Calculated properties

With HSEsol, we obtain for Ag on Zn's site next to a vacancy of Zn in zinc-blende ZnS [F-43m] (in its lowest form at each charge) (remark: not checked against measurements) a charge-state -2 relaxation volume, Fermi level pinned to the valence band edge of -2.9 Å³, a relaxation volume for q = -2, EF at the CBM of -21.6 Å³, a biaxial strain coefficient of the defect formation energy ((001) plane, tensile positive), lowest value over all orientations, charge state -2, Fermi energy at the valence-band edge of -1 meV/%, a maximum dE_f/dε over defect orientations for biaxial tensile strain in the (001) plane, q = -2, EF at the VBM of 38 meV/%, a strain derivative of the defect formation energy for uniaxial stress along [110] (tensile strain positive), charge state -2, EF at the VBM, minimum over defect orientations of -4 meV/% and a max. dE_f/dε over orientations (uniaxial stress ∥ [110], tensile ε > 0, q = -2, EF = E_VBM) of 43 meV/%.

Calculations on the Hf–Mg complex (Hf_Al–Mg_Al) in theta-aluminium oxide [C2/m] (lowest-energy configuration for each charge state) with DD-r2SCAN (remark: not checked against measurements) yield a defect relaxation volume for q = 0 of 15.6 Å³, a rate of change of formation energy with (001) in-plane biaxial tensile strain at charge 0 of -323 meV/% and a slope of defect formation energy vs. axial tensile strain, uniaxial stress in the [100] direction, q = 0 of -79 meV/%.

Calculations on Hf on Si's site next to interstitial O in α-quartz SiO2 [P3221] (in its lowest form at each charge) with HSE06 (remark: not checked against measurements) yield a charge-state -1 relaxation volume, Fermi level pinned to the valence band edge of 32.5 Å³ and a relaxation volume for q = -1, EF at the CBM of 15.7 Å³.

Calculations on S on Ni's site in Ni [Fm-3m] with PBEsol (remark: the same calculation in RPBE missed its lab check) yield a relaxation volume ΔV_rel of 1.0 Å³, a dE_f/dε for biaxial strain in the (111) plane, tension positive of -21 meV/%, a strain sensitivity of the defect formation energy under [100] uniaxial tensile stress, signed minimum over orientations of -8 meV/% and a strain sensitivity of the defect formation energy under [100] uniaxial tensile stress, signed maximum over orientations of -2 meV/%.

With DD-r2SCAN, we obtain for the Se–F complex (Se_Si–F_i) in silicon-I (lowest-energy configuration for each charge state) a charge-state +1 relaxation volume, Fermi level pinned to the valence band edge of 16.8 Å³, a relaxation volume for q = +1, EF at the CBM of 14.1 Å³, a strain derivative of the defect formation energy, dE_f/dε, for biaxial tension in the (001) plane, q = +1, EF at the VBM of -132 meV/%, a strain derivative of the defect formation energy for uniaxial stress along [110] (tensile strain positive), charge state +1, EF at the VBM, minimum over defect orientations of -124 meV/% and a max. dE_f/dε over orientations (uniaxial stress ∥ [110], tensile ε > 0, q = +1, EF = E_VBM) of 1 meV/%.

Calculations on Li on Al's site next to Y on Al's site in wurtzite AlN [P63mc] (in its lowest form at each charge) with DD-r2SCAN (remark: not checked against measurements) yield a charge-state -1 relaxation volume, Fermi level pinned to the valence band edge of 14.4 Å³, a relaxation volume for q = -1, EF at the CBM of 7.4 Å³, a strain derivative of the defect formation energy, dE_f/dε, for biaxial tension in the (001) plane, q = -1, EF at the VBM of -571 meV/%, a strain derivative of the defect formation energy for uniaxial stress along [100] (tensile strain positive), charge state -1, EF at the VBM, minimum over defect orientations of -207 meV/% and a max. dE_f/dε over orientations (uniaxial stress ∥ [100], tensile ε > 0, q = -1, EF = E_VBM) of -195 meV/%.

With HSE06, we obtain for the N–Si complex (N_O–Si_Zn) in wurtzite zinc(II) oxide [P63mc] (lowest-energy configuration for each charge state) (remark: not checked against measurements) a charge-state +1 relaxation volume, Fermi level pinned to the valence band edge of -3.4 Å³, a relaxation volume for q = +1, EF at the CBM of -0.8 Å³, a strain derivative of the defect formation energy, dE_f/dε, for biaxial tension in the (001) plane, q = +1, EF at the VBM of 26 meV/%, a strain derivative of the defect formation energy for uniaxial stress along [100] (tensile strain positive), charge state +1, EF at the VBM, minimum over defect orientations of 7 meV/% and a max. dE_f/dε over orientations (uniaxial stress ∥ [100], tensile ε > 0, q = +1, EF = E_VBM) of 8 meV/%.

Calculations on Hf on In's site next to Zn on In's site in bixbyite In2O3 [Ia-3] (in its lowest form at each charge) with DD-r2SCAN (remark: not checked against measurements) yield a defect relaxation volume for q = 0 of -4.9 Å³, a lowest (most negative or least positive) strain derivative of the formation energy among defect orientations, (001) biaxial tension, q = 0 of 51 meV/%, a maximum dE_f/dε over defect orientations for biaxial tensile strain in the (001) plane, charge state 0 of 68 meV/%, a lowest slope of formation energy vs. tensile strain among defect orientations, uniaxial stress along [110], charge 0 of 14 meV/% and a highest slope of formation energy vs. tensile strain among defect orientations, uniaxial stress along [110], charge 0 of 33 meV/%.

With r²SCAN, we obtain for the Cd–vacancy complex (Cd_In–V_P) in ZB indium(III) phosphide (lowest-energy configuration for each charge state) a charge-state +2 relaxation volume, Fermi level pinned to the valence band edge of 23.0 Å³, a relaxation volume for q = +2, EF at the CBM of 50.4 Å³, a strain derivative of the defect formation energy, dE_f/dε, for biaxial tension in the (001) plane, q = +2, EF at the VBM of -89 meV/%, a strain derivative of the defect formation energy for uniaxial stress along [110] (tensile strain positive), charge state +2, EF at the VBM, minimum over defect orientations of -53 meV/% and a max. dE_f/dε over orientations (uniaxial stress ∥ [110], tensile ε > 0, q = +2, EF = E_VBM) of -36 meV/%.

With HSE06, we obtain for Zn on Ga's site next to interstitial H in wurtzite GaN [P63mc] (in its lowest form at each charge) (remark: not checked against measurements) a defect relaxation volume for q = 0 of 7.0 Å³, a rate of change of formation energy with (001) in-plane biaxial tensile strain at charge 0 of -91 meV/% and a slope of defect formation energy vs. axial tensile strain, uniaxial stress in the [100] direction, q = 0 of -31 meV/%.

Calculations on As on C's site next to interstitial C in C [Fd-3m] (in its lowest form at each charge) with DD-r2SCAN yield a charge-state -1 relaxation volume, Fermi level pinned to the valence band edge of 21.1 Å³, a relaxation volume for q = -1, EF at the CBM of 20.2 Å³, a biaxial strain coefficient of the defect formation energy ((001) plane, tensile positive), lowest value over all orientations, charge state -1, Fermi energy at the valence-band edge of -1348 meV/%, a maximum dE_f/dε over defect orientations for biaxial tensile strain in the (001) plane, q = -1, EF at the VBM of -606 meV/%, a strain derivative of the defect formation energy for uniaxial stress along [110] (tensile strain positive), charge state -1, EF at the VBM, minimum over defect orientations of -742 meV/% and a max. dE_f/dε over orientations (uniaxial stress ∥ [110], tensile ε > 0, q = -1, EF = E_VBM) of -255 meV/%.

With DD-r2SCAN, we obtain for N on O's site next to Y on Ge's site in α-quartz GeO2 [P3121] (in its lowest form at each charge) (remark: the pair may not be bound; not checked against measurements) a charge-state -1 relaxation volume, Fermi level pinned to the valence band edge of 24.5 Å³ and a relaxation volume for q = -1, EF at the CBM of 16.9 Å³.

With r²SCAN, we obtain for S on Sb's site in zinc-blende GaSb [F-43m] (in its lowest form at each charge) (remark: not checked against measurements) a charge-state +1 relaxation volume, Fermi level pinned to the valence band edge of -11.7 Å³, a relaxation volume for q = +1, EF at the CBM of 10.9 Å³, a strain derivative of the defect formation energy, dE_f/dε, for biaxial tension in the (001) plane, q = +1, EF at the VBM of 45 meV/% and a strain derivative of the defect formation energy under uniaxial tension along [110], charge state +1, Fermi level at the VBM of 22 meV/%.

With r²SCAN, we obtain for interstitial Br diffusion in palladium [Fm-3m] (highest saddle point for 3D diffusion, Br coordinated by 6 Pd, host Pd displaced from lattice sites) (remark: run without spin, though r2SCAN would give the crystal moments; rough, from a coarse k-mesh) a relaxation volume ΔV_rel of 32.2 Å³.

Calculations on the Si–vacancy complex (Si_Al–V_O) in rhombohedral lanthanum aluminum oxide [R-3c] (lowest-energy configuration for each charge state) with DD-r2SCAN (remark: rough, as the host's stress is far from linear; the pair may not be bound; not checked against measurements) yield a charge-state +2 relaxation volume, Fermi level pinned to the valence band edge of -3.3 Å³ and a relaxation volume for q = +2, EF at the CBM of -6.0 Å³.

With DD-r2SCAN, we obtain for interstitial Ta in monoclinic HfO2 [P21/c] (in its lowest form at each charge) (remark: not checked against measurements) a charge-state -1 relaxation volume, Fermi level pinned to the valence band edge of 16.7 Å³, a relaxation volume for q = -1, EF at the CBM of 15.5 Å³, a strain derivative of the defect formation energy, dE_f/dε, for biaxial tension in the (001) plane, q = -1, EF at the VBM of -318 meV/% and a strain derivative of the defect formation energy under uniaxial tension along [100], charge state -1, Fermi level at the VBM of -200 meV/%.

With r²SCAN, we obtain for O at a vacancy of Al near Al on Zr's site in Zr4Al3 intermetallic [P6/mmm] (one Zr(2d) atom replaced) a ΔV_rel, 189-site supercell of -6.4 Å³, a shortest defect–Zr distance of 2.04 angstrom and a QTAIM charge of the O defect atom of -1.36 e.

With r²SCAN, we obtain for I at a vacancy trap on the Ir sublattice of iridium dioxide [P42/mnm] (I coordinated by 6 O) (remark: rough, from a coarse k-mesh) a relaxation volume ΔV_rel of 8.2 Å³.

With r²SCAN, we obtain for B in an interstitial position (B_i) in tantalum hemicarbide [P-3m1] (alternative low-energy site, B kicks out a host C atom and occupies its site, coordinated by 6 Ta and 1 C, 0.11 Å from the nearest ideal C position, with host C displaced off-lattice) (remark: rough, from a coarse k-mesh) a relaxation volume ΔV_rel of 5.4 Å³.

Calculations on F on O's site next to Y on Zr's site in monoclinic ZrO2 [P21/c] (in its lowest form at each charge) with r²SCAN (remark: not checked against measurements) yield a defect relaxation volume for q = 0 of 6.4 Å³, a rate of change of formation energy with (001) in-plane biaxial tensile strain at charge 0 of -92 meV/% and a slope of defect formation energy vs. axial tensile strain, uniaxial stress in the [100] direction, q = 0 of -40 meV/%.

Calculations on C in an interstitial position (C_i) in zinc-blende aluminum arsenide (in the lowest-lying minimum on its diffusion path) with HSE06 (remark: a rival form or path lies close; not checked against measurements) yield a charge-state -2 relaxation volume, Fermi level pinned to the valence band edge of 2.8 Å³ and a relaxation volume for q = -2, EF at the CBM of 9.6 Å³.

With HSE06, we obtain for the Fe–Si complex (Fe_Ga–Si_Ga) in monoclinic gallia (lowest-energy configuration for each charge state) (remark: the pair may not be bound; not checked against measurements) a charge-state +2 relaxation volume, Fermi level pinned to the valence band edge of -5.2 Å³ and a relaxation volume for q = +2, EF at the CBM of 9.6 Å³.

With r²SCAN, we obtain for Fe on B's site in cubic BAs [F-43m] (in its lowest form at each charge) (remark: the spin is unsure; not checked against measurements) a defect relaxation volume for q = 0 of 15.2 Å³, a rate of change of formation energy with (001) in-plane biaxial tensile strain at charge 0 of -206 meV/% and a slope of defect formation energy vs. axial tensile strain, uniaxial stress in the [110] direction, q = 0 of -101 meV/%.

Calculations on the S–vacancy complex (S_O–V_O) in cassiterite (stannic oxide) (in the lowest-lying minimum on its diffusion path) with HSE06 (remark: a rival form or path lies close; not checked against measurements) yield a charge-state +2 relaxation volume, Fermi level pinned to the valence band edge of 12.0 Å³ and a relaxation volume for q = +2, EF at the CBM of 29.6 Å³.

Calculations on Ga in an interstitial position (Ga_i) in boron nitride [F-43m] (in the lowest-lying minimum on its diffusion path) with HSE06 (remark: a rival form or path lies close; not checked against measurements) yield a charge-state +1 relaxation volume, Fermi level pinned to the valence band edge of 20.6 Å³ and a relaxation volume for q = +1, EF at the CBM of 21.1 Å³.

With DD-r2SCAN, we obtain for the Be–Te complex (Be_Ga–Te_As) in CuAu-I ordered As2GaIn (alloy with ordered site occupancies, energetically preferred defect structure taken separately for each charge) (remark: not checked against measurements) a defect relaxation volume for q = 0 of 0.0 Å³, a rate of change of formation energy with (001) in-plane biaxial tensile strain at charge 0 of 0 meV/%, a min. dE_f/dε over orientations (uniaxial stress ∥ [100], tetragonal cell, tensile ε > 0, q = 0) of -9 meV/% and a formation energy change per unit tensile strain under uniaxial stress along [100] (tetragonal axes), highest value over orientations, q = 0 of 9 meV/%.

With r²SCAN, we obtain for the Sn–vacancy complex (Sn_Zr–V_Zr) in cubic zirconium mononitride (in the lowest-lying minimum on its diffusion path) (remark: a rival form or path lies close; not checked against measurements) a relaxation volume ΔV_rel of -1.3 Å³.

With r²SCAN, we obtain for He at a vacancy trap on the Si sublattice of iridium monosilicide [Pnma] (He coordinated by 6 Ir and 2 Si) (remark: rough, from a coarse k-mesh) a relaxation volume ΔV_rel of 0.1 Å³.

With r²SCAN, we obtain for the O–Sc complex (O_C–Sc_Si) in 4H-silicon carbide (lowest-energy configuration for each charge state) (remark: not checked against measurements) a defect relaxation volume for q = 0 of 9.9 Å³, a rate of change of formation energy with (001) in-plane biaxial tensile strain at charge 0 of -296 meV/%, a lowest slope of formation energy vs. tensile strain among defect orientations, uniaxial stress along [100], charge 0 of -180 meV/% and a highest slope of formation energy vs. tensile strain among defect orientations, uniaxial stress along [100], charge 0 of -66 meV/%.

Calculations on the Ti–vacancy complex (Ti_Nb–V_Nb) in body-centered cubic niobium metal (in the lowest-lying minimum on its diffusion path) with RPBE (remark: a rival form or path lies close; the same calculation in PBEsol missed its lab check) yield a relaxation volume ΔV_rel of -8.6 Å³.

Calculations on the Ta–H complex (Ta_Hf–H_i) in HZO [Pc] (alloy with ordered site occupancies, energetically preferred defect structure taken separately for each charge) with HSE06 (remark: not checked against measurements) yield a charge-state -2 relaxation volume, Fermi level pinned to the valence band edge of 4.3 Å³, a relaxation volume for q = -2, EF at the CBM of 0.8 Å³, a strain derivative of the defect formation energy, dE_f/dε, for biaxial tension in the (001) plane, q = -2, EF at the VBM of -21 meV/% and a strain derivative of the defect formation energy under uniaxial tension along [100], charge state -2, Fermi level at the VBM of 41 meV/%.

Calculations on F trapped at a vacancy of Ti in TiB2 [P6/mmm] (F next to 1 B) with r²SCAN (remark: rough, from a coarse k-mesh) yield a relaxation volume ΔV_rel of 3.6 Å³.